An ordered monolayer of the alcohol C10H5F17O (R-OH → RO* + ½ H2, R = 1H,1H,2H,2H-perfluorodecyl) on unmodified silver (111) (3.47 molecules per nm², 1 per cell) was studied in optB88-vdW on rev-vdW-DF2 geometries (remark: not checked against measurements), where its energy of reaction per attached molecule starting from the unfunctionalised substrate and the gas (negative if downhill) equals -0.95 eV.
Within r2SCAN ΔSCF, an O atom (neighbours Ga at 1.86 Å (which has 3 O), In at 2.01 Å (4 O), In at 2.15 Å (5 O); 2.48 Å from the defect) at an O vacancy holding one H (charge +1; as H on metal; the missing O was bonded to 2 In, 1 Ga and 1 Zn; nearest metals Ga at 1.9 Å, In at 2.3 Å, Zn at 2.5 Å, In at 2.7 Å and In at 3.9 Å) in In-Ga-Zn oxide (amorphous, 4:1:1 metal atomic ratio) (remark: not checked against measurements; a learned potential made the glass; without the cell's charged background, about 0.2 eV higher per unit of positive charge) is found to have an O 1s core-level shift (CLS) from the mean O binding energy in the pristine film of 0.51 eV.
Within HSE06 (relaxed in HSE06), a single H substituting for one O in amorphous In–Si oxide of composition In:Si = 14:1 (mean over sites) (remark: a learned potential made the glass; not checked against measurements; only 6 of 12 sites gave a value) is found to have a ΔE_r per H, empty vacancy (charge 0) + H2(g) → filled vacancy (charge +1), Fermi level at the conduction-band minimum, negative = exothermic of -0.52 eV.
a single Mo adatom at a close-packed step of Nb(110) was studied in RPBE (remark: the same calculation in r2SCAN+rVV10 missed its lab check on barriers; the adatom is metastable, as it's lower once it enters or rearranges the surface; the slab's magnetism may be an artefact), where its activation energy for adatom hopping on the upper terrace equals 0.346 eV, its hopping activation energy along the base of the step equals 0.376 eV, its downhill hopping barrier across the step, from the upper edge equals 1.527 eV, its E_ES (hopping), descent saddle relative to terrace saddle equals 0.977 eV, its downhill exchange barrier at the step, from the upper edge equals 0.254 eV and its ESB for descent by exchange (descent transition state relative to terrace transition state) equals -0.297 eV.
Within DD-r2SCAN, a nearest-neighbor Hf(Si)–V(Si) pair in α-quartz silicon(IV) oxide (#154) (in its lowest form at each charge) (remark: depends on the cell's size; not checked against measurements) is found to have an algebraically smallest eigenvalue of P_ij, the elastic dipole tensor, in the 0 charge state (positive if the crystal expands) of -6.9 eV, an intermediate eigenvalue of the elastic dipole tensor in charge state 0 (positive for lattice expansion) of 2.7 eV and a largest eigenvalue of the defect force-dipole tensor at charge 0 (positive when the defect expands the lattice) of 4.4 eV.
An O atom (bonded to 1 Ga and 3 Zn; 3.39 Å from the defect) at an O vacancy holding two H (charge +2; as one H on metal and a hydroxyl; the missing O was bonded to 4 Zn; nearest metals Zn at 1.9 Å, Zn at 1.9 Å, Zn at 2.3 Å, Zn at 2.9 Å and Zn at 3.1 Å) in amorphous gallium-zinc oxide (1:5 Ga:Zn) was studied in r2SCAN (remark: not checked against measurements; a learned potential made the glass; without the cell's charged background, about 0.2 eV higher per unit of positive charge; with the core hole its sign may differ), where its initial-state contribution to the O 1s binding energy shift from the average over O atoms in the defect-free film equals 0.41 eV and its initial-state O 1s core-level shift (CLS) from the same atom's binding energy in the pristine structure equals 0.08 eV.
near-interface O vacancy in SiO2/Ge(001) (0.4 Å into the Ge from interface 2, at a site bonded to 2 Ge) was studied in HISS (remark: one site in one model; shallow levels aren't counted), where its q for all E_F within the Ge band gap equals 0.00 e.
Mo(C6H6)2* splitting into Mo(C6H6)* and C6H6* on the (112) facet of tetragonal MoSi2, Si-terminated, with 3.6 N(CH3)2 per nm² preadsorbed (1.65 nm² cell) was studied in RPBE//rev-vdW-DF2 (remark: the barrier may be too high, as the path starts above the reactants' lowest state; only an estimate, as no saddle converged; the reactant is unbound in this method, so this means little), where its barrier height from the adsorbed reactant to the transition state equals 3.90 eV.
Within HSE06 on r2SCAN geometries, a Zn atom (bonded to 4 O; to 5 O without the defect; 3.68 Å from the defect) at an O vacancy holding one H (charge -1; as H on metal; the missing O was bonded to 1 Ga and 3 Zn; nearest metals Ga at 1.8 Å, Zn at 2.1 Å, Zn at 2.2 Å, Zn at 2.8 Å and Zn at 3.2 Å) in amorphous gallium-zinc oxide (1:2 Ga:Zn) (remark: such values missed their lab check; a learned potential made the glass; metals trap two of the electrons, and in HSE06 such forms are almost never as stable as charge +1) is found to have a ⁶⁷Zn C_Q of -14.6 MHz.
As-site-doped BAs (F-43m) with 5.7×10²⁰ Ge atoms per cm³ (1.56% of that sublattice) (periodic array of neutral dopants, at the undoped r2SCAN lattice, no spin-orbit coupling) was studied in HSE06 on r2SCAN geometries (remark: not checked against measurements), where its penetration of the Fermi level into the valence band of the impurity-free host with as many holes in a uniform negative background equals 0.253 eV.
An Al atom (bonded to 5 O at 1.90 to 1.97 Å and 1 F at 1.91 Å; bonded to the added F; 4.0 Å into the amorphous Al2O3 from the electrode's outer plane) at F on O's site (2.1 Å into the amorphous Al2O3 from the electrode's outer plane) in a stack of TaN(001)/amorphous Al2O3/TaN(001) with an excess of 4.8 O atoms nm⁻² was studied in r2SCAN ΔSCF (remark: atoms' shifts narrowly missed their lab check; one small model of the interface; the stack has a lower, rebuilt form; the frozen core made Al's shifts 12% off in test molecules), where its ΔE_B(Al 2p) relative to the same atom in the defect-free system equals 0.50 eV.
A C atom (in C8H21N2Si; bonded to 3 H and C; one of 6 alike) of reacted SiH2(NHtBu)2 (split into C8H21N2Si (on Mo) and H (on Mo)) on Mo(110) (clean surface) (coverage 0.65 per nm²) was studied in r2SCAN+rVV10 (remark: other products may be lower), where its C-H bond length (min) equals 1.09 Å, its longest C–H bond length equals 1.10 Å, its bond distance R(C–C) equals 1.52 Å and its height h above the top non-H atom of the adsorbate-free slab equals 3.3 Å.
Within r2SCAN on HSE06 geometries, Cr on Al's site in α-Al2O3 (R-3c) (charge -2, spin 5/2, about C3 symmetry, nucleus: Al with 6 O at 1.78 to 2.02 Å, 3.01 Å from the atom with the most spin, mean of 3 alike) (remark: the isotropic part lacks core polarization) is found to have a ²⁷Al isotropic hyperfine coupling constant of 0.93 MHz and a ²⁷Al anisotropic hyperfine constant b (A∥ = a + 2b) of 0.67 MHz.
Within DD-r2SCAN, Al on Y's site in cubic Y2O3 (Ia-3) (on the Y site with 6 O neighbours at a mean 2.28 Å, net spin 0 μB at charge 0 and 1 μB at charge -1) (remark: from an extrapolated curve; such barriers missed their lab check, and real ones can be far lower) is found to have a classical activation energy for electron capture at charge 0, from the CC diagram of 0.04 eV and a Marcus barrier for electron capture in charge state 0 of 0.05 eV.
the gas-phase conversion of SnClI to SnI2 via protonolysis by HI with release of HCl was studied in transition-state theory with Eckart tunneling on PBE0-D3(BJ)//ωB97X-D3(BJ) (remark: the same calculation in ωB97M-V missed its lab check on rates; overstated, as the saddle lies below the reactants), where its base-10 logarithm of the limiting high-pressure rate constant k_∞ in cm³ molecule⁻¹ s⁻¹ at 100 °C equals -10.4, its base-10 logarithm of the limiting high-pressure rate constant k_∞ in cm³ molecule⁻¹ s⁻¹ at 200 °C equals -11.0, its base-10 logarithm of the limiting high-pressure rate constant k_∞ in cm³ molecule⁻¹ s⁻¹ at 300 °C equals -11.4 and its base-10 logarithm of the limiting high-pressure rate constant k_∞ in cm³ molecule⁻¹ s⁻¹ at 400 °C equals -11.6.
The Sb recoil in gallium(III) antimonide (#216) (bonded to 4 Ga, 144-atom cell at 0 K, kicked along [0.75 0.4 1], 54° from pointing at a bonded neighbour, on a line that passes 1.4 Å from the Sb atom 4.1 Å ahead) was studied in r2SCAN molecular dynamics, where its max. PKA displacement (E_PKA = 6.91 eV) equals 2.35 Å, its max. PKA displacement (E_PKA = 8.29 eV) equals 2.61 Å, its max. PKA displacement (E_PKA = 9.95 eV) equals 2.94 Å, its max. PKA displacement (E_PKA = 11.9 eV) equals 3.61 Å, its max. PKA displacement (E_PKA = 13.1 eV) equals 4.89 Å and its max. PKA displacement (E_PKA = 14.3 eV) equals 5.60 Å.
Interstitial B at the Si core of the basal 90° Shockley partial in SiC (P63mc) (4H polytype, Burgers vector 1/3⟨1-100⟩, line along ⟨11-20⟩, glide plane (0001), core structure: glide set, with the double-period reconstruction, one defect per 12.3 Å of line) was studied in r2SCAN (remark: not checked against measurements), where its Fermi level above the bulk VBM at which the defect at the core changes between charge states +1 and 0 equals 1.33 eV, its Fermi level above the bulk VBM at which the defect at the core changes between charge states 0 and -1 equals 2.21 eV, its bulk defect level (+3/+2) above E_v equals 0.56 eV, its bulk defect level (+2/+1) above E_v equals 1.12 eV and its bulk defect level (+1/-1) above E_v equals 2.16 eV.
An N atom (in C8H19N2OW; bonded to C and W, and to Hf of the surface) of the adsorbed product of the step O-W(NtBu)2(NMe2)* + H2O → O-W(NtBu)2(OH)* + HNMe2 (earlier: W(NtBu)2(NMe2)2 binds at O-H and loses NMe2 as HNMe2) on hydroxylated monoclinic HfO2 (-111) facet with 2.3 terminal OH and 2.3 μ-OH groups per nm² (coverage 0.76 per nm²) was studied in r2SCAN+rVV10 (remark: the product may have lower forms), where its N–C bond length equals 1.49 Å, its N–W bond length equals 1.88 Å, its bond length between adsorbate N and surface Hf equals 2.32 Å and its height h above the top non-H atom of the adsorbate-free slab equals 0.7 Å.
Within RPBE, a three-coordinated Si dangling-bond site (all three neighbours O) near the interface of SiO2 on a Si(001) substrate, interface model 4 (3.3 Å into the amorphous SiO2 from interface 1, total charge 0, reaction: Si• + H2O → Si-OH + H) (remark: one path at one site in one model; the bonds that change differ from those named; only one step of a longer route, starting from an intermediate; not checked against measurements) is found to have a final-state energy relative to the isolated neutral dangling bond and gas-phase H2O of 0.18 eV.
The reaction O-H* + TaCl5 → O-TaCl4* + HCl (first ligand exchange) on hydroxylated monoclinic ZrO2(001), with 7.5 bridging OH per nm² (1.07 nm² cell) was studied in r2SCAN+rVV10, where its ZPE correction to E_ads (before reaction) equals 0.05 eV and its ZPE correction to the reaction energy from separated reactants to separated products equals -0.12 eV.
P trapped at a vacancy of N in TiAlN2 (I41/amd) (P next to 3 Al and 3 Ti) was studied in r2SCAN (remark: rough, from a coarse k-mesh), where its defect relaxation volume equals 13.4 Å3.
an interface-adjacent In vacancy in the Al2O3/In0.5Ga0.5As(001) heterostructure with a cation-terminated In0.5Ga0.5As surface (3.3 Å into the In0.5Ga0.5As from interface 2, the lower cation-terminated (001) face of In0.5Ga0.5As against Al2O3, at a site bonded to 4 As) was studied in HSE06 (remark: one site in one model; one charge is only metastable; includes a wider rearrangement of the stack; the defect moves or rebonds away from this site; this method missed its lab check), where its E_t − E_v (0/-1), In0.5Ga0.5As equals -0.19 eV, its trap level (0/-1) below E_C of In0.5Ga0.5As equals 0.71 eV, its E_t − E_v (0/-1), a-Al2O3 equals 1.72 eV and its thermodynamic transition level (0/-1), energy below the conduction band minimum of amorphous Al2O3 equals 3.72 eV.
The O atom (of those within 4 Å) whose 1s level changes most at an O vacancy holding one H (charge -1; with two electrons trapped on metals) in amorphous indium-zinc oxide (5:1 In:Zn) was studied in r2SCAN ΔSCF (remark: not checked against measurements; a learned potential made the glass; most sites may ionize in a larger cell; some sites aren't minima in HSE06; most sites are probably less stable than at charge +1), where its 1σ width of the O 1s core-level shift (CLS) distribution for 13 sites equals 0.30 eV.
An O atom (bonded to 2 Ga and 1 Zn; 2.01 Å from the defect) at interstitial H (charge -1; as a hydroxyl; nearest metals Ga at 2.5 Å, Ga at 2.8 Å, Ga at 2.8 Å, Ga at 2.8 Å and Zn at 3.2 Å) in amorphous gallium-zinc oxide (5:1 Ga:Zn) was studied in r2SCAN (remark: not checked against measurements; a learned potential made the glass; metals trap two of the electrons; without the cell's charged background, about 0.2 eV higher per unit of positive charge; with the core hole its sign may differ), where its initial-state contribution to the O 1s binding energy shift from the average over O atoms in the defect-free film equals 0.34 eV and its initial-state O 1s core-level shift (CLS) from the same atom's binding energy in the pristine structure equals 0.35 eV.